First-principles data

formula  symmetry  case  theory  remark  E_surf [J/m²]
Mn3Co7  P4/mmm  (101) surface, 9.6 Å film  GGA-PBEsol  not the ground state; doubtful  3.19
Co1 Pt4 Zn1  P4/mmm, no. 123  (110) surface, 7.7 Å thick film  PET-OMat-S (machine-learned potential)  -  1.85
Bi2 Sb1 Te1  R3̄m, no. 166  (101̄0) surface, 6.6 Å thick film  r²SCAN  doubtful: it includes the strain energy of another functional's geometry  0.41
Ge4 La1 Sr1  I4̄m2, no. 119  (100) surface, 6.7 Å thick film  HSE  doubtful: it includes the strain energy of another functional's geometry  0.79
Au1 Nb1  Cmme, no. 67  (100) surface, 7.2 Å thick film  SevenNet-l3i5 (machine-learned potential)  doubtful  1.08
Ca1 In1 Mg1  P6̄2m, no. 189  (101̄0) surface, 20.7 Å thick film  HSE  doubtful: it includes the strain energy of another functional's geometry  0.87
Cu1 Fr1 O1  Cmcm, no. 63  (100) surface, 15.2 Å thick film  PET-MAD-S 1.6 (machine-learned potential)  -  0.26
Ba2 O1  P4/nmm, no. 129  (100) surface, 7.6 Å thick film  r2SCAN+SOC  -  0.32
La1 Sb2  P2₁/c, no. 14  (010) surface, 3.6 Å thick film  GGA-PBEsol  -  0.76
Ba3 La1 Mg4  P4/mmm, no. 123  (110) surface, 14.6 Å thick film  r2SCAN+D3(BJ)-ATM  doubtful: it includes the strain energy of another functional's geometry  0.59
As2 Co1 Cr1  Pmn2₁, no. 31  (100) surface, 5.2 Å thick film  HSEsol  doubtful: it includes the strain energy of another functional's geometry  1.38
ordered CuTe₀.₅Se₁.₅  Cc, no. 9  (010) surface, 17.1 Å thick film  WC  doubtful: it includes the strain energy of another functional's geometry  0.28
Cu1 Pd3 Pt2  P4/mmm, no. 123  (110) surface, 3.9 Å thick film  HSEsol  doubtful: it includes the strain energy of another functional's geometry  2.00
Fe3 Si1 Y2  P6₃/mmc, no. 194  (101̄0) surface, 13.2 Å thick film  GGA-PBEsol  -  1.70
B2 Nb3  P4/mbm, no. 127  (101) surface, 5.8 Å thick film  BEEF-vdW  doubtful: it includes the strain energy of another functional's geometry  3.44
Ga3AlN2As2  Cm  (010) surface, 3.5 Å film  LDA  doubtful: it includes the strain energy of another functional's geometry  0.26
MgHfZrZn  P4mm  (110) surface, 6.5 Å film  r²SCAN  -  1.57
Al1 Ni1 Yb1  P6̄2m, no. 189  (101̄0) surface, 22.8 Å thick film  SevenNet-0 (machine-learned potential)  -  0.89
Al2 N1 P1  Cm, no. 8  (010) surface, 10.4 Å thick film  PET-MAD-S 1.6 (machine-learned potential)  -  0.99
C2 V3  Cmcm, no. 63  (010) surface, 18.6 Å thick film  r2SCAN+rVV10  -  4.30
ordered Ga₀.₄Al₀.₆N  C2/m, no. 12  (100) surface, 9.8 Å thick film  HSE  -  1.82
MgIn2Se4  I-42m  (101) surface, 15.5 Å film  r2SCAN+SOC  doubtful: it includes the strain energy of another functional's geometry  0.49
As1 Ba1 Mn2 P1  I4mm, no. 107  (100) surface, 3.8 Å thick film  r²SCAN  doubtful: it includes the strain energy of another functional's geometry  0.93
CoPd4Al5  P4/mmm  (110) surface, 8.5 Å film  MACE-MPA-0 (machine-learned potential)  -  1.26